Calculated properties

Zr substituting for Ta in amorphous Ta50Si20N30, averaged over the different sites | PBEsol on r2SCAN geometries (remark: not checked against measurements; a learned potential made the glass) | substitution energy (against bulk Zr and bulk Ta): -0.82 eV
TiN-on-TiN(100) thermal ALD (N/Ti-terminated starting surface, Ti(C6H6)2 pulse then (CH3)3CNH2 pulse), doses: 10 Pa for 2 s then 100 Pa for 10 s, with 5 s purges | a mean-field microkinetic model on r2SCAN+rVV10//rev-vdW-DF2 (worse than guessing on published processes) (remark: this model missed its lab check; the model lacks some of a nitride's states, so a lack of growth may be false; growth from the precursor alone may be false; the model has no sink for the precursor's carbon, so any that stays limits growth; no growth of TiN, with solid C favoured; that may be false, as this functional puts deposition too far uphill) | net N growth per cycle (200 °C): 0.00 atoms/nm² | net Ti growth per cycle (200 °C): 0.00 atoms/nm²
bare 4H-SiC(11-20), C atom (bonded to H and 2 C, and to Si of the surface) of intact adsorbed acetylacetone (enol), coverage 0.93 per nm² | r2SCAN+rVV10 (remark: at best metastable, as a reacted form is lower) | bond length C-H: 1.09 Å | shortest bond length C-C: 1.57 Å | longest bond length C-C: 1.59 Å | bond length C-Si (to the surface): 1.92 Å | height above the adsorbate-free surface's top heavy atom: 1.4 Å
low-cristobalite SiO2(101) (NH2 coverage: 4.9 nm⁻²), band of the symmetric N-H stretch of weakly hydrogen-bonded NH2 bonded to Hf and Si (one mode per cell) at the reacting site after the step N-H* + HfCl4 → N-HfCl3* + HCl, slab model with a cell area of 1.6 nm² | HSE06-D3(BJ) (remark: such values missed their lab check in r2SCAN+rVV10; one of several forms of this termination; the product may have lower forms) | harmonic wavenumber: 3427 cm-1